amorphous Ta2O5 with 4.7 OH per nm², Zr atom (in C9H17N2Zr; bonded to 2 N and 5 C, and to O of the surface) of the adsorbed product of the step O-H* + ZrCp(NMe2)3 → O-Zr(C5H5)(NMe2)2* + HNMe2, coverage 0.79 per nm² / r2SCAN+rVV10 (remark: one small patch, and a learned potential made the glass; the surface is metastable, as it has a lower form; the product may have lower forms) / length of the shortest zirconium–nitrogen bond 2.01 Å / longest Zr–N bond 2.05 Å / length of the shortest zirconium–carbon bond 2.52 Å / longest Zr–C bond 2.58 Å / r(Zr_ads–O_surf) 2.07 Å / vertical distance above the highest heavy atom of the adsorbate-free surface 1.2 Å